formula, symmetry, case, functional, volume [Å3/atom]
InAl3N3As, #160, ε_biax = +1.5% in the (0001) plane, LDA, 14.2